Computed values

crystal; symmetry; method; remark; E_form [eV/atom]
trigonal BaHg₂CTe; P3m1; PET-MAD-S 1.6 (machine-learned potential); -; 0.13
tetragonal CaZrNi₆B; P4mm; PBE; doubtful: it includes the strain energy of another functional's geometry; -0.30
tetragonal TiNiCoAl; P4mm; PBE; -; -0.52
tetragonal ScTaO₄; P4̄m2; RPBE; doubtful: it includes the strain energy of another functional's geometry; -2.85
rhombohedral LaBi₂FeO₆; R3; PBE; doubtful: it includes the strain energy of another functional's geometry; -1.64
cubic KBaZrNbO₆; F4̄3m; PBEsol; -; -3.05
InGaScAs3; I4mm; rev-vdW-DF2; doubtful: it includes the strain energy of another functional's geometry; -0.42
cubic PtInGa; F4̄3m; PBE; -; -0.49
GaAl4Sb5; Imm2; PBEsol+D3; doubtful: it includes the strain energy of another functional's geometry; -0.11
Nb2V3Mo3; Pmm2; PET-OMat-S (machine-learned potential); -; -0.04
hexagonal TaFe₆In₆; P6/mmm; PBE; -; 0.19
tetragonal ScH₂F; P4/mmm; SevenNet-0 (machine-learned potential); -; -1.40